{"formula": "Sr3CaO4", "sg": "Pm-3m", "xc": "GGA-PBEsol", "bulk modulus B0 [GPa]": 98}